Relaxed structures from a DFT study of N on C's site next to interstitial H in C (Fd-3m)

They can include metastable forms, forms that only their symmetry keeps from distorting, and reference structures, such as a clean host or a free molecule. Many lattices were held, and may come from another functional. Learned potentials proposed many of the starting structures, and made any amorphous part.

A supercell with the defect (95 C, 1 H and 1 N atoms, charge +1, net moment 1 μB), relaxed in r2SCAN:
97
Lattice="-7.1196 3.5598 3.5598 -7.1196 -5.3397 1.7799 0 1.7799 8.8994" pbc="T T T"
C -4.004 -2.219 1.335
C -2.237 -0.442 1.322
C -6.676 -4.893 2.224
C -4.896 -3.106 2.234
C -3.124 -1.333 2.22
C -1.354 0.444 2.207
C -4.895 0.461 2.221
C -7.565 -4.007 3.112
C -5.78 -2.223 3.116
C -7.557 -0.44 3.111
C -4.006 -0.443 3.11
C -5.779 1.338 3.113
C -2.208 1.334 3.13
C -10.195 -3.101 4.046
C -6.679 -3.12 4.009
C -8.444 -1.33 4.01
C -4.899 -1.338 4.002
C -6.675 0.444 3.998
C -3.118 0.446 4.005
C -8.459 2.229 3.996
C -4.893 2.227 4.007
C -11.11 -2.213 4.916
C -7.557 -2.228 4.899
C -5.785 -0.455 4.884
C -9.34 -0.443 4.896
C -2.231 -0.449 4.89
C -7.571 1.33 4.881
C -4.006 1.331 4.892
C -5.788 3.111 4.889
C -8.443 -3.122 5.795
C -10.229 -1.332 5.797
C -6.675 -1.342 5.784
C -3.117 -1.335 5.786
C -8.46 0.441 5.781
C -4.901 0.425 5.765
C -1.34 0.442 5.782
C -6.69 2.212 5.761
C -3.123 2.219 5.79
C -5.8 1.292 6.631
C -7.605 3.1 6.632
C -7.552 -4.025 6.683
C -9.341 -2.23 6.684
C -5.779 -2.226 6.678
C -7.571 -0.458 6.669
C -11.124 -0.444 6.68
C -4.006 -0.447 6.67
C -9.356 1.328 6.667
C -2.226 1.336 6.675
C -4.935 2.163 7.504
C -6.734 3.971 7.506
C -6.658 -3.118 7.57
C -12.021 -1.34 7.562
C -8.459 -1.345 7.569
C -4.893 -1.333 7.567
C -10.244 0.439 7.567
C -6.69 0.42 7.552
C -3.123 0.45 7.559
C -8.481 2.212 7.552
N -5.979 2.916 8.258
C -7.605 1.292 8.439
C -0.441 1.336 8.449
C -11.146 -2.225 8.46
C -7.561 -2.23 8.455
C -12.899 -0.465 8.46
C -9.357 -0.458 8.457
C -5.788 -0.451 8.45
C -11.125 1.331 8.456
C -4.026 1.341 8.454
H -5.36 3.539 8.88
C -8.456 -3.116 9.344
C -6.676 -1.336 9.347
C -8.474 0.427 9.343
C -4.902 0.442 9.34
C -6.735 2.165 9.312
C -3.125 2.24 9.341
C -10.245 -1.339 9.36
C -12.015 0.441 9.361
C -9.343 -2.224 10.235
C -7.565 -0.447 10.232
C -5.78 1.34 10.214
C -9.327 1.351 10.233
C -7.552 3.124 10.215
C -5.78 -2.206 10.252
C -11.077 -0.4 10.261
C -3.958 3.142 10.279
C -8.452 -1.332 11.127
C -6.679 0.448 11.12
C -10.194 0.487 11.138
C -8.442 2.235 11.118
C -6.658 4.01 11.121
C -11.798 -1.115 11.343
C -9.32 -0.433 12.026
C -11.109 1.357 12.025
C -9.341 3.125 12.008
C -12.873 -0.396 12.062
C -12.001 0.488 12.947
C -10.229 2.237 12.907

A supercell with the defect (95 C, 1 H and 1 N atoms, charge +1, net moment 1 μB), relaxed in HSE06:
97
Lattice="-7.1196 3.5598 3.5598 -7.1196 -5.3397 1.7799 0 1.7799 8.8994" pbc="T T T"
C -4.005 -2.219 1.335
C -2.237 -0.442 1.322
C -6.676 -4.893 2.224
C -4.896 -3.106 2.234
C -3.124 -1.333 2.22
C -1.354 0.444 2.208
C -4.895 0.461 2.221
C -7.565 -4.007 3.113
C -5.781 -2.223 3.116
C -7.557 -0.44 3.111
C -4.006 -0.443 3.11
C -5.779 1.338 3.113
C -2.208 1.334 3.131
C -10.194 -3.101 4.047
C -6.678 -3.121 4.009
C -8.443 -1.33 4.01
C -4.899 -1.338 4.003
C -6.675 0.444 3.998
C -3.117 0.446 4.005
C -8.459 2.229 3.996
C -4.893 2.227 4.007
C -11.11 -2.213 4.916
C -7.557 -2.229 4.899
C -5.785 -0.455 4.885
C -9.34 -0.443 4.896
C -2.231 -0.449 4.89
C -7.571 1.329 4.881
C -4.006 1.331 4.893
C -5.788 3.111 4.889
C -8.442 -3.123 5.795
C -10.229 -1.332 5.797
C -6.675 -1.342 5.784
C -3.117 -1.335 5.786
C -8.46 0.441 5.781
C -4.9 0.425 5.765
C -1.34 0.442 5.782
C -6.69 2.212 5.761
C -3.123 2.219 5.79
C -5.801 1.292 6.631
C -7.605 3.099 6.632
C -7.552 -4.025 6.683
C -9.341 -2.231 6.684
C -5.78 -2.226 6.678
C -7.571 -0.459 6.669
C -11.124 -0.444 6.679
C -4.006 -0.447 6.671
C -9.357 1.328 6.667
C -2.226 1.336 6.675
C -4.937 2.165 7.506
C -6.733 3.968 7.508
C -6.658 -3.118 7.57
C -12.021 -1.34 7.562
C -8.459 -1.344 7.569
C -4.893 -1.333 7.567
C -10.243 0.439 7.567
C -6.69 0.42 7.552
C -3.123 0.45 7.56
C -8.481 2.212 7.552
N -5.979 2.917 8.258
C -7.605 1.292 8.438
C -0.441 1.336 8.449
C -11.146 -2.225 8.461
C -7.561 -2.23 8.455
C -12.899 -0.465 8.46
C -9.357 -0.458 8.456
C -5.788 -0.451 8.45
C -11.126 1.331 8.456
C -4.027 1.341 8.454
H -5.361 3.536 8.877
C -8.456 -3.116 9.344
C -6.676 -1.336 9.347
C -8.474 0.427 9.343
C -4.901 0.442 9.34
C -6.733 2.167 9.308
C -3.125 2.24 9.341
C -10.244 -1.339 9.36
C -12.014 0.441 9.36
C -9.343 -2.224 10.235
C -7.565 -0.447 10.231
C -5.78 1.341 10.214
C -9.327 1.351 10.233
C -7.552 3.124 10.214
C -5.781 -2.206 10.253
C -11.076 -0.398 10.26
C -3.957 3.141 10.28
C -8.452 -1.332 11.127
C -6.678 0.449 11.119
C -10.194 0.487 11.138
C -8.442 2.235 11.117
C -6.658 4.01 11.121
C -11.795 -1.113 11.345
C -9.321 -0.433 12.026
C -11.11 1.357 12.025
C -9.341 3.125 12.008
C -12.874 -0.395 12.063
C -12 0.488 12.947
C -10.229 2.237 12.907

A supercell with the defect (95 C, 1 H and 1 N atoms, charge +1, net moment 1 μB), relaxed in PBEsol:
97
Lattice="-7.1196 3.5598 3.5598 -7.1196 -5.3397 1.7799 0 1.7799 8.8994" pbc="T T T"
C -4.005 -2.219 1.335
C -2.237 -0.442 1.322
C -6.676 -4.893 2.224
C -4.896 -3.106 2.234
C -3.124 -1.333 2.22
C -1.355 0.444 2.207
C -4.895 0.46 2.221
C -7.565 -4.007 3.112
C -5.781 -2.223 3.116
C -7.557 -0.439 3.111
C -4.006 -0.443 3.11
C -5.779 1.338 3.113
C -2.207 1.333 3.131
C -10.194 -3.099 4.047
C -6.678 -3.121 4.009
C -8.443 -1.33 4.01
C -4.899 -1.338 4.002
C -6.675 0.444 3.998
C -3.118 0.446 4.005
C -8.459 2.229 3.995
C -4.893 2.227 4.007
C -11.11 -2.213 4.916
C -7.557 -2.229 4.9
C -5.785 -0.455 4.884
C -9.34 -0.443 4.896
C -2.231 -0.45 4.89
C -7.571 1.329 4.88
C -4.006 1.331 4.893
C -5.788 3.111 4.889
C -8.442 -3.122 5.795
C -10.229 -1.332 5.797
C -6.675 -1.342 5.784
C -3.117 -1.335 5.786
C -8.46 0.441 5.781
C -4.9 0.424 5.764
C -1.34 0.442 5.782
C -6.69 2.212 5.76
C -3.124 2.219 5.791
C -5.801 1.29 6.63
C -7.606 3.099 6.631
C -7.551 -4.025 6.683
C -9.341 -2.231 6.684
C -5.779 -2.226 6.677
C -7.571 -0.459 6.668
C -11.124 -0.445 6.679
C -4.006 -0.447 6.67
C -9.357 1.328 6.667
C -2.226 1.335 6.675
C -4.938 2.164 7.505
C -6.733 3.969 7.508
C -6.658 -3.118 7.57
C -12.021 -1.34 7.562
C -8.459 -1.345 7.569
C -4.893 -1.333 7.567
C -10.244 0.439 7.567
C -6.69 0.42 7.552
C -3.124 0.451 7.559
C -8.481 2.212 7.552
N -5.984 2.911 8.253
C -7.606 1.291 8.438
C -0.441 1.336 8.449
C -11.146 -2.225 8.461
C -7.561 -2.23 8.455
C -12.899 -0.465 8.461
C -9.357 -0.458 8.456
C -5.788 -0.451 8.45
C -11.126 1.331 8.456
C -4.027 1.342 8.454
H -5.354 3.545 8.887
C -8.456 -3.116 9.344
C -6.676 -1.336 9.347
C -8.475 0.426 9.344
C -4.902 0.442 9.34
C -6.733 2.167 9.309
C -3.125 2.24 9.34
C -10.245 -1.339 9.36
C -12.015 0.441 9.36
C -9.343 -2.224 10.235
C -7.565 -0.447 10.231
C -5.78 1.341 10.214
C -9.327 1.352 10.233
C -7.551 3.124 10.214
C -5.781 -2.206 10.253
C -11.077 -0.399 10.26
C -3.958 3.141 10.279
C -8.452 -1.333 11.127
C -6.678 0.449 11.119
C -10.193 0.488 11.14
C -8.442 2.236 11.117
C -6.658 4.01 11.121
C -11.794 -1.112 11.346
C -9.32 -0.433 12.026
C -11.109 1.357 12.025
C -9.341 3.125 12.008
C -12.874 -0.395 12.063
C -11.999 0.489 12.948
C -10.228 2.237 12.907

A supercell with the defect (95 C, 1 H and 1 N atoms, charge +1, net moment 1 μB), relaxed in RPBE:
97
Lattice="-7.1196 3.5598 3.5598 -7.1196 -5.3397 1.7799 0 1.7799 8.8994" pbc="T T T"
C -4.005 -2.219 1.335
C -2.237 -0.443 1.322
C -6.676 -4.893 2.224
C -4.896 -3.106 2.234
C -3.124 -1.333 2.22
C -1.355 0.444 2.207
C -4.895 0.46 2.221
C -7.565 -4.007 3.112
C -5.781 -2.223 3.116
C -7.557 -0.44 3.111
C -4.006 -0.443 3.11
C -5.779 1.338 3.113
C -2.208 1.334 3.131
C -10.194 -3.1 4.047
C -6.678 -3.12 4.009
C -8.443 -1.33 4.01
C -4.899 -1.338 4.002
C -6.675 0.444 3.998
C -3.117 0.446 4.005
C -8.459 2.229 3.996
C -4.893 2.227 4.007
C -11.11 -2.213 4.916
C -7.557 -2.229 4.899
C -5.785 -0.455 4.884
C -9.34 -0.443 4.896
C -2.231 -0.449 4.89
C -7.571 1.329 4.881
C -4.006 1.331 4.892
C -5.788 3.111 4.889
C -8.443 -3.122 5.795
C -10.229 -1.332 5.797
C -6.675 -1.342 5.784
C -3.117 -1.335 5.786
C -8.46 0.441 5.781
C -4.9 0.424 5.764
C -1.34 0.442 5.782
C -6.69 2.212 5.76
C -3.123 2.219 5.79
C -5.801 1.291 6.63
C -7.605 3.099 6.632
C -7.551 -4.024 6.683
C -9.341 -2.231 6.684
C -5.78 -2.226 6.677
C -7.571 -0.459 6.668
C -11.124 -0.445 6.679
C -4.006 -0.447 6.671
C -9.357 1.328 6.667
C -2.226 1.335 6.675
C -4.934 2.164 7.505
C -6.734 3.971 7.507
C -6.658 -3.118 7.57
C -12.021 -1.34 7.562
C -8.459 -1.345 7.569
C -4.893 -1.333 7.567
C -10.243 0.439 7.567
C -6.69 0.42 7.552
C -3.123 0.45 7.559
C -8.481 2.212 7.552
N -5.981 2.914 8.256
C -7.606 1.292 8.438
C -0.441 1.336 8.449
C -11.145 -2.225 8.461
C -7.561 -2.23 8.455
C -12.899 -0.464 8.46
C -9.357 -0.458 8.456
C -5.788 -0.451 8.45
C -11.126 1.331 8.456
C -4.026 1.341 8.454
H -5.354 3.544 8.886
C -8.456 -3.116 9.344
C -6.676 -1.336 9.347
C -8.474 0.426 9.344
C -4.902 0.442 9.34
C -6.734 2.166 9.312
C -3.125 2.24 9.34
C -10.245 -1.339 9.359
C -12.015 0.441 9.36
C -9.343 -2.224 10.235
C -7.565 -0.447 10.232
C -5.78 1.341 10.215
C -9.327 1.351 10.233
C -7.551 3.124 10.215
C -5.781 -2.206 10.252
C -11.077 -0.399 10.259
C -3.958 3.14 10.279
C -8.452 -1.333 11.127
C -6.678 0.448 11.119
C -10.193 0.487 11.139
C -8.442 2.236 11.118
C -6.658 4.01 11.121
C -11.797 -1.114 11.344
C -9.321 -0.433 12.025
C -11.11 1.357 12.025
C -9.341 3.125 12.008
C -12.874 -0.396 12.062
C -11.999 0.488 12.947
C -10.229 2.237 12.907
